Computed values

Fe2Pt2NiAuCu2 (space group P-4m2), 1/1 superlattice; DFT-PBEsol; net magnetic moment: 0.94 μB/atom
BaSnN2 (space group I-42d); PET-OMat-S (machine-learned potential); formation energy: -0.31 eV/atom